1. TaW3 (Fm-3m): r²SCAN density 18.65 g/cm³, energy above competing phases 6 meV/atom, cohesive energy 8.06 eV/atom, states at Fermi level 0.40 per eV per atom
2. As2HLa2P3Si2 (#4): r²SCAN shear modulus 41 GPa, Young's modulus 103 GPa
3. LaSeTeTl (#216): r²SCAN volume 35 Å³/atom
4. L12 Cu3Pd, spin-orbit: if heavy: phonons alone in r2SCAN, at 300 K phonon-limited resistivity at 300 K 2.75 μΩ cm, mean free path of electrons at 300 K in r2SCAN, with any correction for spin-orbit coupling 32.5 nm
5. ordered GeSe0.5S0.5 (#11), carriers: electrons: HSE06 electron mass in HSE06, in the lightest direction 0.32 mₑ, electron mass in HSE06, in the heaviest direction 0.89 mₑ, assured density-of-states mass of the electrons in HSE06 0.79 mₑ, complexity factor of the electrons in HSE06 4.5, assured complexity factor of the electrons in HSE06 3.3, least vertical distance from the electrons' band to the next, near its edge, in HSE06 0.00 eV
6. SnSb4As3 (P-3m1): r²SCAN bulk modulus 30 GPa
7. Sn3As3P (I213), temperature: 900, bands: hse06, carriers: holes, doping: 19: strained cells' levels (r2SCAN, without spin-orbit coupling) holes' deformation potential 1.3 eV
8. MgN4Ta3 (#164): r²SCAN shear modulus 80 GPa, Young's modulus 220 GPa
9. lead orthoarsenate (#14), temperature: 900, bands: hse06, carriers: electrons, doping: 19: strained cells' stresses (r2SCAN) longitudinal modulus, as AMSET was given it 82 GPa
10. CHo4Se3(201) surface (#65): r²SCAN work function 2.6 eV
11. γ-trizinc diphosphate, temperature: 300: r²SCAN lattice thermal conductivity along c at 300 K by the Boltzmann equation in r2SCAN 1.68 W/(m K)
12. In2Sb2Te3 (#166): rev-vdW-DF2 magnetic moment 0.0 μB/atom
13. PbSc3Te6(001) surface (#12): GGA-PBEsol work function 4.6 eV
14. AgBiNa2 (#63), temperature: 300: Boltzmann equation in r2SCAN+rVV10 mean lattice thermal conductivity at 300 K by the Boltzmann equation in r2SCAN 1.18 W/(m K), lattice thermal conductivity in its worst direction at 300 K by the Boltzmann equation in r2SCAN 0.97 W/(m K), ratio of the best direction's lattice thermal conductivity to the worst's at 300 K by the Boltzmann equation in r2SCAN 1.60, mean width of the phonons, as a share of their frequency, at 300 K by the Boltzmann equation in r2SCAN 4.43 %, share of the lattice thermal conductivity that is tunnelling between modes at 300 K by the Boltzmann equation in r2SCAN 7.41 %
15. TiNb2AlB8 (P6/mmm): r²SCAN volume 9 Å³/atom
16. FHfRb2Te2 (#164): r2SCAN+rVV10 density 6.04 g/cm³, energy above competing phases 134 meV/atom, cohesive energy 4.03 eV/atom, states at Fermi level 0.35 per eV per atom